We ran LAK on TiSiO₄ (No. 13) and found that its computed smallest direct gap is 3.181 eV.

When Na₂SbO₃F (No. 107) is calculated with AM05, the hole mass (harmonic mean over directions) is 1.332 m_e.

When Mg₅STe₄ (No. 82) is calculated with r2SCAN, the density is 3.534 g/cm³, the mean distance to the nearest neighbour is 2.635 Å, the lattice constant a is 9.954 Å, the lattice constant c is 6.298 Å and the mean distance from the Mg site to its 4 nearest neighbours is 2.732 Å.

When PdNiO₂ (No. 166) (+1% biaxial strain in the (0001) plane, other dimensions held) is calculated with HSE06 (remark: without LO-TO splitting), the highest zone-center phonon is 632 cm-1.

We ran HSE06 on K2FeGeTe4 (I-42m) (-1% uniaxial strain along [001]) (remark: doubtful: the cell isn't fully relaxed) and found that its volume is 33.2 Å³/atom.

When Zr₃MoAu₂ (No. 123) is calculated with HSE06, the computed band gap is 0.00 eV.

We ran GW (G0W0@r2SCAN) on Pb₂AlTaO₆ (No. 225) and found that its computed band gap is 3.52 eV.

When In2Ga2NSb3 (P3m1) (on the lattice of In2Al2NSb3) is calculated with HSEsol, the density of states within about 0.2 eV of the Fermi level is 0.111 states/eV per atom.

When Rh₂Ni (No. 71) is calculated with PET-OMAD-S (machine-learned potential), the volume is 12.5 Å³/atom.

We ran PBEsol on SbB₃O₆ (No. 5) (remark: without LO-TO splitting) and found that its highest zone-center phonon is 1461 cm-1.

We ran HISS on In₄PN₂Sb (No. 6) and found that its volume is 21.1 Å³/atom.

We ran PBEsol on SnHfO₃ (No. 161) (on the lattice of ZnHfO3) and found that its computed band gap is 1.81 eV.

When ZrNb3Al2C2 (P3m1) is calculated with r2SCAN+rVV10, the computed band gap is 0.00 eV.

We ran WC on rock-salt PbTe (Fm-3m) (+1.5% uniaxial strain along [110]) and found that its computed band gap is 0.62 eV. When unstrained PbTe (Fm-3m) is measured, the band gap is 0.3 eV (approximate).

When Li2ZnSi (F-43m) is calculated with r2SCAN, the formation energy is -0.31 eV/atom.

When Sr₂MnSeO₆ (No. 87) is calculated with vdW-DF2 (remark: not the ground state), the computed band gap is 0.67 eV.

We ran HISS on Ni₂AuZn₃ (No. 123) (remark: without LO-TO splitting) and found that its highest zone-center phonon is 243 cm-1.

We ran LDA on Cs₃SeO₄H (No. 215) and found that its volume is 23.2 Å³/atom.

We ran Tersoff (force field) on GeSi₇ (No. 8) (-2.4% biaxial strain in the (001) plane) and found that its volume is 19.8 Å³/atom.

When Ti₂ZnGa₃ (No. 166) is calculated with PBEsol, the density of states within about 0.2 eV of the Fermi level is 0.610 states/eV per atom, the shear modulus (Hill average) is 89.14 GPa, the Young's modulus (Hill average) is 216.2 GPa, the elastic constant C11 is 239.4 GPa, the elastic constant C12 is 66.44 GPa and the elastic constant C13 is 64.94 GPa.

We ran PBEsol on V₂B₃ (No. 63) (+3% uniaxial strain along [100]) (remark: without LO-TO splitting) and found that its highest zone-center phonon is 955 cm-1.

When Ba₂Ga₂AlSi (No. 115) is calculated with MACE-MPA-0 (machine-learned potential), the volume is 27.9 Å³/atom.

We ran r2SCAN on Pt₅AuIn₂ (No. 139) (remark: doubtful: the average over energy may be far from the value at the Fermi level itself, and can even change the other way) and found that its density of states within about 0.2 eV of the Fermi level is 0.516 states/eV per atom.

When LiCuAl2SeTe3 (P1) is calculated with TASK, the electron effective mass is 0.29 m_e.

We ran LDA on VWGe₄ (No. 12) and found that its density of states within about 0.2 eV of the Fermi level is 0.386 states/eV per atom.

When Be₅Pt (No. 216) (-1.2% biaxial strain in the (001) plane) is calculated with PBEsol, the volume is 8.6 Å³/atom.

We ran LDA on MgZrO₃ (No. 155) and found that its computed smallest direct gap is 3.519 eV.

We ran HSE06 on In₃AlAs₃P (No. 25) and found that its computed band gap is 1.03 eV.

We ran LDA on CuTa₂Sb₃ (No. 115) (on the lattice of CuZr2Sb3) and found that its density of states within about 0.2 eV of the Fermi level is 0.575 states/eV per atom.

We ran TASK on Al₂PAs (No. 160) and found that its electron effective mass is 0.31 m_e.

We ran r2SCAN on CoNi₃Ag₂ (No. 10) and found that its magnetic moment is 0.63 μB/atom.

We ran PBEsol on Al2B3P4Sb (R3m) (remark: without LO-TO splitting) and found that its highest zone-center phonon is 753 cm-1.